bare Ru(0001), ordered monolayer of the sulfonic acid C4H10O3S (R-SO3H → RSO3* + ½ H2, R = butyl), 4.54 molecules per nm², 2 per cell
functional: r2SCAN+rVV10 on rev-vdW-DF2 geometries
remark: this kind of calculation missed its lab check; such changes were mostly too negative
Φ_coated − Φ_uncoated: -3.05 eV

peroxide-type STH defect (q = +2) in a-InGaZnO (In/Ga/Zn = 1/4/1), located within a few Å of an O atom contributing to the VBM, whose bonds were originally 1.90 Å to Ga and 1.91 and 1.98 Å to Zn
functional: HISS
remark: a learned potential made the glass; not checked against measurements, and a related check on crystals missed; a single hole may be bound too weakly; one site in one model; includes a lasting rearrangement of the glass
effective U parameter (correlation energy): -0.62 eV

LaF3(0001), reaction La* + 3 F* + Sn(acac)2(g) → La vacancy + LaF2(acac)(g) + SnF(acac)(g) at a top La atom (originally bonded to 9 F), 1.33 nm² cell
functional: r2SCAN+rVV10
remark: this method missed its lab check on which materials etch
net reaction energy per atom removed: 5.67 eV

ceria (cerium dioxide) (Fm-3m, cubic), As_Ce
functional: DFT-HSE06
remark: this method missed its lab check on levels
free-to-bound emission linewidth at 300 K (hole capture in charge state 0): 0.60 eV